DFT results

BaSrPdGa [R3m], at 4 GPa by DFT-r2SCAN (remark: without LO-TO splitting) → top optical phonon 200 cm⁻¹
RhGaS [Pmn2_1], ε = +2% along [010], all other strain components zero by DFT-r2SCAN (remark: without LO-TO splitting) → top optical phonon 386 cm⁻¹